Calculated properties

Cu2O(100) with 5.6 bridging OH per nm² (a model of copper's native oxide), reaction RuCpEt(CO)2 → C9H9O2Ru* + H* (by C-H scission; RuCpEt(CO)2 = dicarbonyl(cyclopentadienyl)(ethyl)ruthenium), 1.43 nm² cell, gas at 10 Pa by transition-state theory on optB88-vdW//r²SCAN+rVV10 (remark: r2SCAN+rVV10 missed its lab check on sticking probabilities; a by-product's leaving isn't counted; the product can fall back, so it assumes a further step that takes 1 s; with estimated vibrations) → log10 of the net rate per site in s⁻¹ at 150 °C, ignoring competing reactions -7.3, log10 of the net rate per site in s⁻¹ at 250 °C, ignoring competing reactions -7.1, log10 of the net rate per site in s⁻¹ at 350 °C, ignoring competing reactions -8.1, log10 of the net rate per site in s⁻¹ at 450 °C, ignoring competing reactions -8.9
In-Ga-Zn oxide (amorphous, 3:1:1 metal atomic ratio), Ga atom (neighbours O at 1.84, 1.87, 1.87, 1.98 and 2.20 Å; nearest metal Ga at 2.96 Å), defect-free, melt-quenched sample 2 by HSE06 ΔSCF on r²SCAN geometries (remark: not checked against measurements; a learned potential made the glass) → ΔBE(Ga 2p) relative to the Ga mean in the defect-free film 0.12 eV
the gas-phase reaction CH2CCHC(CH2)OH → CH2CCCCH2 + H2O by transition-state theory on PBE0-D3(BJ) with Lindemann falloff (remark: the same calculation in ωB97M-V missed its lab check on main-group rates) → log10 of the rate coefficient in s⁻¹ at 300 °C with N2 as bath gas at 100 Pa -15.1
amorphous In-Ga-Zn oxide (In:Ga:Zn = 5:1:6), O atom (neighbours Ga at 1.80 Å (which has 3 O), Zn at 2.10 Å (4 O), In at 2.32 Å (6 O), In at 2.34 Å (6 O); 2.58 Å from the defect) at an O vacancy (charge +1; the missing O was bonded to 1 In, 1 Ga and 2 Zn; nearest metals Ga at 1.7 Å, Zn at 1.8 Å, Zn at 2.0 Å, In at 2.6 Å and Zn at 3.3 Å) by LAK on r²SCAN geometries (remark: a learned potential made the glass; this form is never the stable one in HSE06) → atomic s spin population ρ_s in the PAW sphere 0.003 electrons, p-projected spin density integrated over the atomic PAW sphere 0.053 electrons
Ga2O3 (amorphous), O atom (bonded to 3 Ga; 3.56 Å from the defect) at an O vacancy holding two H (charge +2; as one H on metal and a hydroxyl; the missing O was bonded to 3 Ga; nearest metals Ga at 1.8 Å, Ga at 1.9 Å, Ga at 2.2 Å, Ga at 2.8 Å and Ga at 2.9 Å) by HSE06 on r²SCAN geometries (remark: such values missed their lab check; a learned potential made the glass) → ¹⁷O quadrupole coupling C_Q (eQV_zz/h) 6.21 MHz
lone Al atom on a free-standing 1H-MoS2 sheet, one layer thick, with Re substituting for one Mo, at the first-order saddle point of the penetration path by r²SCAN+rVV10 → atom-to-midplane distance of the sheet 0.78 Å, Bader partial charge of aluminum 2.27 e, Hirshfeld-partitioned spin magnetization on Al 0.00 μ_B, spin moment of the whole cell (N↑ − N↓) 0 μ_B, shortest Al–S interatomic distance 2.10 Å, shortest Al–Re interatomic distance 2.32 Å
amorphous Si3N4 with 4.3 NH2 and 4.3 NH per nm², tetrakis(dimethylamido)hafnium adsorbed on a full inhibitor layer of methanesulfonic acid (bound by MeSO3H + NH2* → CH3SO3* + NH3; 3.4 per nm²), less one molecule per cell,, 1.16 nm² cell, gas at 10 Pa by transition-state theory on ωB97M-V//r²SCAN+rVV10 (remark: not checked against measurements; one patch of a glass that a learned potential made; the slab has a lower form; with estimated vibrations) → base-10 logarithm of the equilibrium fractional coverage of the intact adsorbate at 250 °C, without reactions -10.4
Cu2 Sc1 Si2 in No. 139, cell and coordinates from the r²SCAN meta-GGA by r²SCAN + Boltzmann transport with a constant mean free path (remark: this method missed its lab check) → ordinary R_H at 295 K (H ∥ a, low-field limit, negative if electron-like) 1.89 ×10⁻¹⁰ m³/C, ordinary weak-field Hall coefficient at 295 K with the field along the c axis (negative for electron-like carriers) 1.14 ×10⁻¹⁰ m³/C, low-field ordinary Hall constant at 295 K, averaged over field directions (positive if hole-like) 1.64 ×10⁻¹⁰ m³/C
gas-phase reaction Mg(nacnac)2 → Mg(nacnac) + nacnac, nacnac: N,N'-dimethyl-2,4-pentanediiminato by PBE0-D3(BJ) → length of the Mg-N bond to the dissociating ligand before dissociation 2.027 Å, total WMBO to the leaving ligand 0.37, sum of Bader atomic charges over the leaving ligand in the reactant -0.86 e, bond snapping energy (electronic, unrelaxed fragments) 498 kJ mol⁻¹
titanium disilicide in No. 63, interstitial F, other low-energy F position, 1 Si + 2 Ti coordination, distance to nearest ideal Si site 1.18 Å by RPBE on rescaled r²SCAN geometries (remark: not checked against measurements) → ΔE without ZPE vs. the lowest-energy r2SCAN site (F next to 1 Si and 2 Ti) 0.04 eV
8-formula-unit SrTiO3 perovskite supercell with 4 Ba substituted for Sr, one quasi-random cell, stress-free, space group Cc by PBEsol (remark: not checked against measurements) → lowest zone-centre optical mode frequency (40-atom cell, LO–TO splitting neglected) 91 cm^-1, ω_max(Γ) (optical modes, 40-atom cell, no LO-TO splitting) 798 cm^-1
ordered Hf0.5Zr0.5O2 in No. 65, As incorporated on the Hf sublattice by HSE06 → shortest As–O bond length, q = +1 1.88 Å, distance of the As atom from the lattice site, charge +1 0.00 Å, shortest As–O bond length, q = -1 1.87 Å, distance of the As atom from the lattice site, charge -1 0.34 Å